Simulation summary

At the r2SCAN meta-GGA level, glaserite-type Tl2MoO4 in P-3m1 shows a maximum eigenvalue of the hole effective-mass tensor of 2.71 mₑ, a splitting between the top two valence bands at the VBM of 0.77 eV, a minimum interband spacing to the next-higher band over near-edge electron states of 0.14 eV and a minimum energy spacing between the highest and second-highest valence bands near the band edge of 0.44 eV. According to r2SCAN+rVV10, averaged at 300 K, SiPCl in P3m1 has an average hole effective mass of 0.90 mₑ. At the r2SCAN meta-GGA level, CdSiN₂ in I-42d shows a m*_DOS,e of 0.32 mₑ, a minimum directional electron effective mass of 0.33 mₑ, a largest principal value of the conduction-band effective mass tensor of 0.34 mₑ, an interband spacing to the next-higher band at the electron band edge of 1.47 eV, a density of states effective mass of holes mdh of 2.83 mₑ and a lowest hole effective mass in any crystal direction of 1.06 mₑ. According to PBEsol, for the best-conducting or the mean polarisation, ThPtP in P-6m2 (wavelength: 633, thickness: 10) (remark: above a zero of ε1 at 1.00 eV that is too damped to count) has an energy ħω_pl of the lowest plasma resonance (highest-conductivity or mean polarisation) of 15.39 eV.